Simulation summary

r²SCAN shifted to the HSE06 gap predicts that LuCsF₄ [Cmcm, No. 63] has a refractive index n along [100] at λ = 589 nm of 1.44, a nb(589 nm) of 1.45 and a refractive index along the c axis at 589 nm of 1.44.

r²SCAN+rVV10 predicts that Sr₃GeI₈ [C222, No. 21] has an average QTAIM atomic volume of Sr of 20.3 Å3, an average QTAIM atomic volume of Ge of 19.8 Å3 and an average QTAIM atomic volume of I of 55.2 Å3.

r2SCAN predicts that SnAl₂Ti₃ [Cmmm, No. 65] has a N(EF) with SOC of 0.54 per eV per atom.

r²SCAN+rVV10 predicts that antimony trisulfide [P2₁/c, No. 14] has an electron effective mass m* (in-plane) of 0.79 mₑ, an electron DOS mass mde of 1.1 mₑ, an effective density of states in the conduction band at room temperature of 2.9e+19 cm^-3, a gap to the next-higher conduction band of 0.02 eV, an effective hole mass of 1.0 mₑ and a hole eff. mass (in-plane) of 0.89 mₑ.

r²SCAN+U gives FeBe₂F₆ [C2/c, No. 15] an average Bader charge of Be of 1.79 e, an average Bader charge of Fe of 1.63 e and an average Bader charge of F of -0.87 e.

r²SCAN+U+rVV10 shifted to the HSE06 gap gives CrScNaCl₆ [C2/c, No. 15] an energy at which direct absorption first reaches 1 per micrometre of 3.22 eV, a calculated blueshift of the absorption onset from the bandgap of 0.06 eV, an energy at which direct absorption first reaches 10 per micrometre of 6.10 eV, a 589 nm absorption coefficient due to k-conserving transitions of 0.00 per μm and a limiting efficiency of a 0.5-micrometre-thick solar cell based on the direct absorption spectrum of 0.8 %.

r2SCAN predicts that FeCr [P4/nmm, No. 129] has an unscreened plasma frequency of 3.67 eV, an rms band velocity at the Fermi level of 3.25 ×10⁵ m/s, a λ × ρ0 of 12.7 ×10⁻¹⁶ Ω m², a plasma frequency along the direction where it is lowest of 2.84 eV, a plasma frequency along the direction where it is highest of 4.01 eV and an electrical resistivity times electron mean free path (ρ·λ) for transport along the best axis of 11.0 ×10⁻¹⁶ Ω m².

r²SCAN+U predicts that Ba2NiPtO6 [Fm-3m] has a Re(ε) at 633 nm of 0.46 and an imaginary part of the relative permittivity at 633 nm of 2.6.

r²SCAN+rVV10 gives Au₂SrGeSe₄ [I222, No. 23] an elastic constant C44 of 5.5 GPa, an elastic constant C55 of 14.1 GPa and an elastic constant C66 of 8.5 GPa.

r²SCAN+rVV10 gives InCdF₃ [C2/m, No. 12] a F 2p PDOS per atom integrated over occupied states of 5.7 and a barycentre of the filled part of the F 2p band referenced to the valence band edge Ev of -5.33 eV.

r2SCAN gives GaPtNiY [P6₃mc, No. 186] a cell volume per atom of 17.6 Å3/atom.

r2SCAN predicts that Ca2PtCu3Ge4 [P-4m2] has a Pt 5d PDOS per atom integrated over occupied states of 9.1, a centroid of the occupied Pt 5d PDOS (EF = 0) of -3.88 eV, a Cu 3d PDOS per atom integrated over occupied states of 9.7, a centroid of the occupied Cu 3d PDOS (EF = 0) of -3.54 eV, a Ge 4s PDOS per atom integrated over occupied states of 1.6 and a centroid of the occupied Ge 4s PDOS (EF = 0) of -8.79 eV.

r²SCAN+U gives CoAgF₄ [C2/m, No. 12] a minimum cobalt–fluorine bond distance d_min of 1.81 Å and a minimum silver–fluorine bond distance d_min of 2.39 Å.

r2SCAN predicts that Mg₅Ca₃ [Cmmm, No. 65] has an elastic constant C11 of 34.3 GPa, an elastic constant C12 of 25.8 GPa, an elastic constant C13 of 25.1 GPa, an elastic constant C22 of 56.1 GPa, an elastic constant C23 of 1.5 GPa and an elastic constant C33 of 59.8 GPa.

r2SCAN predicts that the 99Ru Mössbauer spectrum of RuEu₂LiO₆ [P2₁/c, No. 14] has a Ru isomer shift δ (vs. Ru metal) of 0.11 mm/s, an electric quadrupole interaction parameter eQV_zz for ruthenium of -0.17 mm/s, an EFG Vzz (Ru) of -2.20 ×10²¹ V/m² and a (Vxx − Vyy)/Vzz at the Ru site of 0.86.

r2SCAN gives Ga₂Ag₇Ba₂ [C2/m, No. 12] an interband contribution to ε2 at 0.5 eV of 79, an interband contribution to ε2 at 0.75 eV of 67, an interband contribution to ε2 at 1 eV of 42, an interband contribution to ε2 at 1.25 eV of 30, an interband contribution to ε2 at 1.5 eV of 22 and an interband contribution to ε2 at 2 eV of 13.